Relaxed structures from a DFT study of a neutral S atom on Si's site in clean Si(001)-2×1, strained by +1.5% in its plane

They can include metastable forms and reference structures, such as a clean host or a free molecule. Learned potentials proposed many of the starting structures, and made any amorphous part.

A slab (H32SSi223), relaxed in r2SCAN+rVV10 with the first 64 atoms held:
256
Lattice="15.6054 0 0 0 15.6054 0 0 0 30" pbc="T T F"
H 1.144 1.951 6
H 2.758 1.951 6
H 5.045 1.951 6
H 6.659 1.951 6
H 8.946 1.951 6
H 10.56 1.951 6
H 12.848 1.951 6
H 14.462 1.951 6
H 1.144 5.852 6
H 2.758 5.852 6
H 5.045 5.852 6
H 6.659 5.852 6
H 8.946 5.852 6
H 10.56 5.852 6
H 12.848 5.852 6
H 14.462 5.852 6
H 1.144 9.753 6
H 2.758 9.753 6
H 5.045 9.753 6
H 6.659 9.753 6
H 8.946 9.753 6
H 10.56 9.753 6
H 12.848 9.753 6
H 14.462 9.753 6
H 1.144 13.655 6
H 2.758 13.655 6
H 5.045 13.655 6
H 6.659 13.655 6
H 8.946 13.655 6
H 10.56 13.655 6
H 12.848 13.655 6
H 14.462 13.655 6
Si 0 1.951 6.955
Si 3.901 1.951 6.955
Si 7.803 1.951 6.955
Si 11.704 1.951 6.955
Si 0 5.852 6.955
Si 3.901 5.852 6.955
Si 7.803 5.852 6.955
Si 11.704 5.852 6.955
Si 0 9.753 6.955
Si 3.901 9.753 6.955
Si 7.803 9.753 6.955
Si 11.704 9.753 6.955
Si 0 13.655 6.955
Si 3.901 13.655 6.955
Si 7.803 13.655 6.955
Si 11.704 13.655 6.955
Si 0 0 8.3
Si 3.901 0 8.3
Si 7.803 0 8.3
Si 11.704 0 8.3
Si 0 3.901 8.3
Si 3.901 3.901 8.3
Si 7.803 3.901 8.3
Si 11.704 3.901 8.3
Si 0 7.803 8.3
Si 3.901 7.803 8.3
Si 7.803 7.803 8.3
Si 11.704 7.803 8.3
Si 0 11.704 8.3
Si 3.901 11.704 8.3
Si 7.803 11.704 8.3
Si 11.704 11.704 8.3
Si 1.95 0 9.639
Si 5.852 0 9.646
Si 9.754 0 9.639
Si 13.655 0 9.65
Si 1.95 3.901 9.638
Si 5.852 3.901 9.646
Si 9.754 3.901 9.638
Si 13.655 3.901 9.647
Si 1.951 7.803 9.638
Si 5.852 7.803 9.645
Si 9.754 7.803 9.638
Si 13.655 7.802 9.647
Si 1.95 11.704 9.638
Si 5.852 11.704 9.646
Si 9.753 11.704 9.638
Si 13.655 11.704 9.647
Si 1.949 1.951 10.978
Si 5.852 1.952 10.993
Si 9.755 1.951 10.978
Si 13.655 1.953 10.996
Si 1.949 5.852 10.978
Si 5.852 5.852 10.991
Si 9.755 5.852 10.977
Si 13.655 5.852 10.994
Si 1.949 9.753 10.978
Si 5.852 9.753 10.991
Si 9.755 9.753 10.977
Si 13.655 9.753 10.994
Si 1.949 13.654 10.979
Si 5.852 13.654 10.993
Si 9.755 13.655 10.978
Si 13.655 13.652 10.996
Si 7.813 1.949 12.327
Si 0.009 1.952 12.333
Si 3.892 1.95 12.327
Si 11.694 1.953 12.333
Si 0.008 5.852 12.33
Si 3.892 5.851 12.326
Si 7.812 5.851 12.326
Si 11.696 5.852 12.331
Si 0.008 9.752 12.33
Si 3.892 9.756 12.326
Si 7.812 9.754 12.325
Si 11.696 9.754 12.331
Si 0.009 13.652 12.333
Si 3.892 13.656 12.327
Si 7.813 13.656 12.327
Si 11.695 13.652 12.333
Si 0.008 -0.001 13.673
Si 3.885 0.001 13.67
Si 7.814 0 13.672
Si 11.692 0 13.672
Si 0.014 3.905 13.678
Si 3.89 3.901 13.67
Si 7.821 3.901 13.669
Si 11.694 3.906 13.68
Si 0.007 7.802 13.675
Si 3.883 7.803 13.666
Si 7.814 7.803 13.667
Si 11.691 7.803 13.674
Si 0.014 11.699 13.678
Si 3.89 11.704 13.67
Si 7.821 11.704 13.668
Si 11.694 11.7 13.68
Si 1.947 0 15.04
Si 5.848 0.001 14.984
Si 9.753 0 15.04
Si 13.652 0 14.991
Si 1.957 3.901 15.048
Si 5.857 3.891 14.98
Si 13.658 3.901 14.996
Si 1.949 7.803 15.042
Si 5.847 7.803 14.977
Si 9.749 7.803 15.042
Si 13.65 7.802 14.995
Si 1.957 11.704 15.048
Si 5.858 11.714 14.979
Si 9.752 11.703 15.05
Si 13.658 11.704 14.996
Si 9.751 3.903 15.05
Si 5.853 1.947 16.32
Si 13.657 1.949 16.326
Si 5.852 5.848 16.3
Si 13.652 5.854 16.328
Si 5.853 9.757 16.301
Si 13.653 9.752 16.328
Si 5.853 13.658 16.319
Si 13.657 13.656 16.326
Si 1.947 1.948 16.399
Si 9.76 1.948 16.398
Si 1.943 5.86 16.404
Si 9.757 5.862 16.407
Si 1.944 9.745 16.404
Si 9.758 9.743 16.406
Si 1.947 13.657 16.399
Si 9.76 13.657 16.399
Si 3.94 1.941 17.695
Si 7.767 1.94 17.694
Si 11.748 1.947 17.708
Si 15.566 1.947 17.709
Si 3.959 5.818 17.694
Si 7.741 5.827 17.7
Si 11.743 5.85 17.716
Si 15.562 5.849 17.713
Si 3.959 9.787 17.695
Si 7.742 9.78 17.7
Si 11.744 9.755 17.716
Si 15.562 9.758 17.713
Si 3.94 13.663 17.695
Si 7.766 13.666 17.694
Si 11.748 13.658 17.707
Si 15.566 13.659 17.709
Si 3.972 0 19.047
Si 3.924 3.882 19.049
Si 7.744 3.883 19.044
Si 3.903 7.802 18.974
Si 7.816 7.803 18.996
Si 15.563 7.803 19.044
Si 3.923 11.723 19.049
Si 7.744 11.723 19.044
Si 7.777 0 19.05
Si 11.782 0 19.056
Si 15.572 0 19.058
Si 11.746 3.896 19.052
Si 15.533 3.897 19.053
Si 11.762 7.802 19.055
Si 11.746 11.71 19.052
Si 15.532 11.71 19.053
Si 1.978 0 20.281
Si 9.783 0.001 20.283
Si 1.924 3.893 20.285
Si 9.738 3.889 20.275
Si 1.966 7.803 20.297
Si 9.767 7.802 20.326
Si 1.923 11.715 20.285
Si 9.738 11.719 20.273
Si 5.88 0 20.492
Si 13.683 0 20.518
Si 5.831 3.879 20.474
Si 13.634 3.898 20.515
S 5.861 7.803 20.458
Si 13.672 7.803 20.522
Si 5.83 11.725 20.474
Si 13.634 11.708 20.515
Si 1.964 1.945 21.594
Si 9.758 1.948 21.59
Si 1.945 5.843 21.582
Si 9.752 5.826 21.592
Si 1.944 9.764 21.581
Si 9.752 9.78 21.587
Si 1.963 13.662 21.595
Si 9.758 13.658 21.591
Si 5.863 1.943 21.901
Si 13.663 1.952 21.907
Si 5.841 5.761 21.944
Si 13.658 5.848 21.902
Si 5.842 9.843 21.941
Si 13.657 9.757 21.901
Si 5.861 13.662 21.9
Si 13.663 13.654 21.907
Si 3.799 1.846 23.109
Si 11.587 1.86 23.112
Si 0.133 2.045 23.114
Si 7.927 2.048 23.107
Si 0.126 5.762 23.115
Si 7.927 5.756 23.102
Si 11.584 5.922 23.11
Si 3.761 5.984 23.098
Si 3.762 9.623 23.096
Si 11.581 9.687 23.106
Si 0.125 9.841 23.114
Si 7.928 9.848 23.099
Si 0.133 13.558 23.117
Si 7.927 13.558 23.105
Si 11.588 13.749 23.113
Si 3.798 13.761 23.109
Si 8.797 0 23.81
Si 2.951 3.903 23.801
Si 10.696 3.894 23.828
Si 1.012 7.802 23.818
Si 8.746 7.802 23.837
Si 2.95 11.705 23.8
Si 10.693 11.716 23.825
Si 1.012 15.603 23.817
Si 10.979 7.806 24.446
Si 3.235 0.001 24.521
Si 11.016 0.002 24.497
Si 0.726 3.909 24.498
Si 8.452 3.893 24.535
Si 0.725 11.693 24.499
Si 8.451 11.712 24.532
Si 3.241 7.804 24.556

A slab (H32SSi223), relaxed in r2SCAN+rVV10 with the first 64 atoms held:
256
Lattice="15.6054 0 0 0 15.6054 0 0 0 30" pbc="T T F"
H 1.144 1.951 6
H 2.758 1.951 6
H 5.045 1.951 6
H 6.659 1.951 6
H 8.946 1.951 6
H 10.56 1.951 6
H 12.848 1.951 6
H 14.462 1.951 6
H 1.144 5.852 6
H 2.758 5.852 6
H 5.045 5.852 6
H 6.659 5.852 6
H 8.946 5.852 6
H 10.56 5.852 6
H 12.848 5.852 6
H 14.462 5.852 6
H 1.144 9.753 6
H 2.758 9.753 6
H 5.045 9.753 6
H 6.659 9.753 6
H 8.946 9.753 6
H 10.56 9.753 6
H 12.848 9.753 6
H 14.462 9.753 6
H 1.144 13.655 6
H 2.758 13.655 6
H 5.045 13.655 6
H 6.659 13.655 6
H 8.946 13.655 6
H 10.56 13.655 6
H 12.848 13.655 6
H 14.462 13.655 6
Si 0 1.951 6.955
Si 3.901 1.951 6.955
Si 7.803 1.951 6.955
Si 11.704 1.951 6.955
Si 0 5.852 6.955
Si 3.901 5.852 6.955
Si 7.803 5.852 6.955
Si 11.704 5.852 6.955
Si 0 9.753 6.955
Si 3.901 9.753 6.955
Si 7.803 9.753 6.955
Si 11.704 9.753 6.955
Si 0 13.655 6.955
Si 3.901 13.655 6.955
Si 7.803 13.655 6.955
Si 11.704 13.655 6.955
Si 0 0 8.3
Si 3.901 0 8.3
Si 7.803 0 8.3
Si 11.704 0 8.3
Si 0 3.901 8.3
Si 3.901 3.901 8.3
Si 7.803 3.901 8.3
Si 11.704 3.901 8.3
Si 0 7.803 8.3
Si 3.901 7.803 8.3
Si 7.803 7.803 8.3
Si 11.704 7.803 8.3
Si 0 11.704 8.3
Si 3.901 11.704 8.3
Si 7.803 11.704 8.3
Si 11.704 11.704 8.3
Si 1.951 0 9.643
Si 5.851 0 9.646
Si 9.753 0 9.639
Si 13.656 0 9.646
Si 1.951 3.902 9.64
Si 5.852 3.901 9.646
Si 9.754 3.901 9.638
Si 13.655 3.901 9.646
Si 1.95 7.803 9.638
Si 5.852 7.803 9.645
Si 9.753 7.803 9.637
Si 13.655 7.803 9.645
Si 1.951 11.704 9.64
Si 5.852 11.704 9.646
Si 9.754 11.704 9.638
Si 13.655 11.704 9.646
Si 1.951 1.953 10.984
Si 5.85 1.95 10.993
Si 9.753 1.951 10.979
Si 13.657 1.95 10.992
Si 1.951 5.854 10.979
Si 5.851 5.853 10.991
Si 9.753 5.853 10.976
Si 13.656 5.853 10.991
Si 1.951 9.751 10.979
Si 5.851 9.752 10.991
Si 9.753 9.753 10.976
Si 13.656 9.752 10.991
Si 1.951 13.653 10.984
Si 5.85 13.655 10.993
Si 9.753 13.655 10.979
Si 13.657 13.655 10.992
Si 7.809 1.949 12.327
Si 11.697 1.949 12.327
Si 0.007 1.953 12.335
Si 3.894 1.954 12.335
Si 0.008 5.855 12.329
Si 3.894 5.855 12.329
Si 7.811 5.852 12.325
Si 11.696 5.854 12.325
Si 0.008 9.75 12.329
Si 3.894 9.751 12.329
Si 7.811 9.752 12.325
Si 11.696 9.752 12.325
Si 0.007 13.652 12.335
Si 3.894 13.652 12.335
Si 7.809 13.655 12.327
Si 11.698 13.656 12.327
Si 0.014 0 13.677
Si 3.89 0 13.676
Si 7.816 0 13.672
Si 11.696 0 13.673
Si 0.009 3.909 13.677
Si 3.889 3.91 13.676
Si 7.809 3.902 13.667
Si 11.692 3.902 13.665
Si 0.013 7.802 13.677
Si 3.893 7.803 13.678
Si 7.816 7.802 13.669
Si 11.696 7.803 13.67
Si 0.009 11.696 13.676
Si 3.889 11.696 13.676
Si 7.809 11.703 13.667
Si 11.692 11.704 13.665
Si 1.952 0 15.048
Si 5.855 0 14.991
Si 9.756 0 15.041
Si 13.656 0 14.994
Si 1.949 3.908 15.044
Si 5.853 3.912 14.994
Si 9.751 3.896 15.027
Si 13.647 3.912 14.991
Si 1.953 7.803 15.046
Si 5.86 7.803 14.994
Si 9.757 7.803 15.037
Si 13.654 7.803 14.995
Si 1.949 11.698 15.044
Si 5.853 11.693 14.994
Si 9.751 11.709 15.027
Si 13.647 11.694 14.991
Si 5.844 1.957 16.316
Si 13.66 1.961 16.317
Si 5.86 5.862 16.338
Si 13.649 5.859 16.337
Si 5.859 9.743 16.338
Si 13.649 9.746 16.337
Si 5.844 13.648 16.316
Si 13.66 13.645 16.318
Si 1.951 1.958 16.397
Si 9.752 1.955 16.391
Si 9.754 5.843 16.38
Si 1.953 5.856 16.404
Si 1.952 9.749 16.404
Si 9.754 9.762 16.38
Si 1.952 13.648 16.397
Si 9.752 13.65 16.391
Si 3.939 1.957 17.704
Si 7.756 1.962 17.688
Si 11.747 1.964 17.69
Si 15.568 1.96 17.703
Si 11.72 5.849 17.71
Si 3.945 5.855 17.711
Si 7.789 5.85 17.711
Si 15.564 5.853 17.708
Si 3.945 9.75 17.711
Si 7.788 9.755 17.711
Si 11.72 9.755 17.71
Si 15.564 9.754 17.709
Si 3.939 13.648 17.704
Si 7.756 13.645 17.688
Si 11.747 13.64 17.69
Si 15.568 13.646 17.702
Si 3.928 0 19.035
Si 7.707 0 19.008
Si 11.77 0 19.004
Si 15.554 0 19.028
Si 11.64 7.802 19.047
Si 15.518 7.803 19.045
Si 3.969 3.905 19.054
Si 7.751 3.903 19.055
Si 11.781 3.907 19.06
Si 15.576 3.907 19.057
Si 3.967 7.803 19.053
Si 7.843 7.803 19.053
Si 3.969 11.699 19.055
Si 7.751 11.703 19.055
Si 11.781 11.697 19.06
Si 15.576 11.7 19.057
Si 9.739 -0.001 20.164
S 9.744 7.804 20.215
Si 1.932 0 20.277
Si 9.768 3.8 20.252
Si 1.975 3.903 20.292
Si 1.933 7.802 20.28
Si 1.974 11.703 20.293
Si 9.768 11.802 20.252
Si 5.817 0 20.483
Si 13.652 0 20.469
Si 5.869 3.902 20.518
Si 13.679 3.904 20.515
Si 5.895 7.803 20.515
Si 13.579 7.803 20.5
Si 5.869 11.702 20.518
Si 13.679 11.702 20.515
Si 9.721 1.857 21.506
Si 9.72 13.746 21.505
Si 1.955 1.947 21.588
Si 1.955 5.859 21.588
Si 1.951 9.747 21.587
Si 1.955 13.66 21.589
Si 5.834 1.937 21.881
Si 13.697 1.935 21.87
Si 5.838 5.859 21.906
Si 13.699 5.862 21.895
Si 5.838 9.746 21.906
Si 13.699 9.744 21.895
Si 5.834 13.669 21.881
Si 13.696 13.67 21.87
Si 9.725 5.21 22.08
Si 9.724 10.391 22.079
Si 7.927 1.824 23.036
Si 11.588 1.944 22.998
Si 11.588 13.66 22.998
Si 7.927 13.779 23.035
Si 0.136 1.847 23.12
Si 3.781 2.041 23.114
Si 3.774 5.765 23.117
Si 0.146 5.965 23.125
Si 0.144 9.64 23.126
Si 3.771 9.84 23.114
Si 3.781 13.566 23.115
Si 0.135 13.759 23.12
Si 11.686 5.926 23.189
Si 7.832 6.033 23.225
Si 7.831 9.569 23.226
Si 11.686 9.678 23.19
Si 2.914 0 23.832
Si 10.591 0 23.822
Si 0.995 3.903 23.81
Si 2.903 7.803 23.836
Si 0.991 11.702 23.811
Si 8.54 3.924 23.939
Si 8.541 11.678 23.937
Si 10.828 3.928 24.022
Si 10.828 11.676 24.021
Si 10.709 7.802 24.135
Si 0.686 0 24.536
Si 3.218 3.901 24.511
Si 3.216 11.704 24.507
Si 8.38 15.604 24.532
Si 0.678 7.802 24.562
Si 8.4 7.801 24.696

A slab (H32SSi223), relaxed in r2SCAN+rVV10 with the first 64 atoms held:
256
Lattice="15.6054 0 0 0 15.6054 0 0 0 30" pbc="T T F"
H 1.144 1.951 6
H 2.758 1.951 6
H 5.045 1.951 6
H 6.659 1.951 6
H 8.946 1.951 6
H 10.56 1.951 6
H 12.848 1.951 6
H 14.462 1.951 6
H 1.144 5.852 6
H 2.758 5.852 6
H 5.045 5.852 6
H 6.659 5.852 6
H 8.946 5.852 6
H 10.56 5.852 6
H 12.848 5.852 6
H 14.462 5.852 6
H 1.144 9.753 6
H 2.758 9.753 6
H 5.045 9.753 6
H 6.659 9.753 6
H 8.946 9.753 6
H 10.56 9.753 6
H 12.848 9.753 6
H 14.462 9.753 6
H 1.144 13.655 6
H 2.758 13.655 6
H 5.045 13.655 6
H 6.659 13.655 6
H 8.946 13.655 6
H 10.56 13.655 6
H 12.848 13.655 6
H 14.462 13.655 6
Si 0 1.951 6.955
Si 3.901 1.951 6.955
Si 7.803 1.951 6.955
Si 11.704 1.951 6.955
Si 0 5.852 6.955
Si 3.901 5.852 6.955
Si 7.803 5.852 6.955
Si 11.704 5.852 6.955
Si 0 9.753 6.955
Si 3.901 9.753 6.955
Si 7.803 9.753 6.955
Si 11.704 9.753 6.955
Si 0 13.655 6.955
Si 3.901 13.655 6.955
Si 7.803 13.655 6.955
Si 11.704 13.655 6.955
Si 0 0 8.3
Si 3.901 0 8.3
Si 7.803 0 8.3
Si 11.704 0 8.3
Si 0 3.901 8.3
Si 3.901 3.901 8.3
Si 7.803 3.901 8.3
Si 11.704 3.901 8.3
Si 0 7.803 8.3
Si 3.901 7.803 8.3
Si 7.803 7.803 8.3
Si 11.704 7.803 8.3
Si 0 11.704 8.3
Si 3.901 11.704 8.3
Si 7.803 11.704 8.3
Si 11.704 11.704 8.3
Si 1.951 0 9.643
Si 5.851 0 9.646
Si 9.754 0 9.638
Si 13.656 0 9.646
Si 1.951 3.902 9.64
Si 5.852 3.901 9.646
Si 9.753 3.901 9.638
Si 13.655 3.901 9.646
Si 1.951 7.803 9.638
Si 5.852 7.803 9.645
Si 9.754 7.803 9.637
Si 13.655 7.803 9.645
Si 1.951 11.704 9.64
Si 5.852 11.704 9.646
Si 9.753 11.704 9.638
Si 13.655 11.704 9.646
Si 1.951 1.953 10.984
Si 5.85 1.95 10.992
Si 9.754 1.951 10.979
Si 13.657 1.95 10.993
Si 1.951 5.854 10.979
Si 5.851 5.853 10.991
Si 9.753 5.853 10.976
Si 13.656 5.853 10.991
Si 1.951 9.752 10.979
Si 5.851 9.753 10.991
Si 9.753 9.753 10.976
Si 13.655 9.752 10.991
Si 1.951 13.653 10.984
Si 5.85 13.655 10.993
Si 9.753 13.655 10.979
Si 13.656 13.655 10.993
Si 7.809 1.949 12.327
Si 11.698 1.95 12.327
Si 0.007 1.953 12.335
Si 3.895 1.954 12.335
Si 0.008 5.855 12.329
Si 3.894 5.855 12.329
Si 7.81 5.853 12.325
Si 11.696 5.853 12.325
Si 0.007 9.75 12.329
Si 3.894 9.751 12.329
Si 7.81 9.752 12.325
Si 11.696 9.753 12.325
Si 0.007 13.652 12.335
Si 3.895 13.652 12.335
Si 7.809 13.656 12.327
Si 11.697 13.656 12.327
Si 0.011 0 13.676
Si 3.887 0 13.677
Si 7.811 0 13.673
Si 11.691 0 13.672
Si 0.012 3.909 13.676
Si 3.892 3.909 13.677
Si 7.814 3.902 13.665
Si 11.698 3.903 13.668
Si 0.008 7.802 13.677
Si 3.888 7.803 13.677
Si 7.811 7.802 13.67
Si 11.69 7.803 13.669
Si 0.012 11.696 13.676
Si 3.892 11.697 13.677
Si 7.814 11.703 13.665
Si 11.697 11.703 13.667
Si 1.949 0 15.048
Si 5.85 0 14.994
Si 9.751 0 15.042
Si 13.652 0 14.991
Si 1.952 3.908 15.044
Si 5.859 3.912 14.991
Si 9.756 3.896 15.027
Si 13.654 3.912 14.995
Si 1.947 7.803 15.046
Si 5.853 7.803 14.995
Si 9.75 7.803 15.037
Si 13.647 7.803 14.994
Si 1.952 11.698 15.044
Si 5.859 11.694 14.991
Si 9.756 11.709 15.027
Si 13.654 11.693 14.995
Si 5.847 1.961 16.317
Si 13.663 1.957 16.317
Si 5.858 5.86 16.336
Si 13.647 5.862 16.338
Si 5.858 9.746 16.337
Si 13.647 9.743 16.338
Si 5.847 13.645 16.317
Si 13.662 13.648 16.316
Si 1.949 1.958 16.397
Si 9.755 1.955 16.391
Si 9.754 5.843 16.38
Si 1.948 5.856 16.404
Si 1.948 9.749 16.404
Si 9.753 9.762 16.38
Si 1.949 13.648 16.397
Si 9.755 13.65 16.391
Si 3.939 1.96 17.702
Si 7.76 1.965 17.69
Si 11.751 1.961 17.689
Si 15.568 1.957 17.705
Si 11.719 5.85 17.712
Si 3.943 5.852 17.708
Si 7.786 5.85 17.71
Si 15.562 5.855 17.712
Si 3.942 9.753 17.707
Si 7.787 9.756 17.71
Si 11.718 9.755 17.712
Si 15.561 9.751 17.712
Si 3.939 13.646 17.702
Si 7.76 13.641 17.69
Si 11.75 13.644 17.689
Si 15.567 13.649 17.705
Si 3.953 0 19.027
Si 7.737 0 19.004
Si 11.8 -0.001 19.009
Si 15.578 0 19.037
Si 3.988 7.803 19.045
Si 7.868 7.803 19.047
Si 3.93 3.906 19.056
Si 7.726 3.908 19.06
Si 11.756 3.902 19.055
Si 15.537 3.906 19.056
Si 11.664 7.802 19.054
Si 15.539 7.803 19.054
Si 3.931 11.699 19.055
Si 7.726 11.698 19.06
Si 11.756 11.702 19.056
Si 15.537 11.7 19.055
Si 9.768 0 20.165
S 9.763 7.801 20.216
Si 1.97 0.001 20.277
Si 9.739 3.802 20.252
Si 1.927 3.904 20.292
Si 1.968 7.803 20.279
Si 1.927 11.703 20.29
Si 9.739 11.805 20.253
Si 5.855 0 20.468
Si 13.689 0 20.485
Si 5.828 3.904 20.513
Si 13.637 3.901 20.521
Si 5.928 7.802 20.5
Si 13.612 7.803 20.516
Si 5.828 11.701 20.513
Si 13.637 11.704 20.52
Si 9.787 1.859 21.506
Si 9.786 13.748 21.507
Si 1.95 1.947 21.588
Si 1.947 5.859 21.588
Si 1.948 9.748 21.586
Si 1.949 13.659 21.587
Si 5.81 1.936 21.868
Si 13.672 1.935 21.884
Si 5.807 5.861 21.894
Si 13.668 5.859 21.907
Si 5.808 9.743 21.894
Si 13.668 9.747 21.907
Si 5.809 13.669 21.868
Si 13.672 13.669 21.885
Si 9.782 5.211 22.08
Si 9.782 10.396 22.081
Si 11.578 1.822 23.04
Si 7.918 1.947 22.996
Si 7.917 13.658 22.996
Si 11.578 13.782 23.04
Si 3.768 1.845 23.12
Si 0.125 2.04 23.111
Si 0.129 5.765 23.117
Si 3.756 5.964 23.124
Si 3.756 9.641 23.124
Si 0.13 9.841 23.115
Si 0.123 13.567 23.111
Si 3.768 13.761 23.12
Si 7.819 5.926 23.189
Si 11.675 6.033 23.226
Si 11.675 9.571 23.226
Si 7.82 9.679 23.189
Si 0.999 0.001 23.825
Si 8.907 -0.001 23.821
Si 2.911 3.902 23.811
Si 0.998 7.802 23.838
Si 2.911 11.705 23.812
Si 10.965 3.925 23.939
Si 10.965 11.68 23.941
Si 8.677 3.928 24.023
Si 8.677 11.676 24.024
Si 8.799 7.802 24.127
Si 3.225 0.001 24.543
Si 11.115 -0.001 24.538
Si 0.686 3.9 24.508
Si 0.687 11.706 24.504
Si 3.224 7.803 24.56
Si 11.105 7.802 24.696
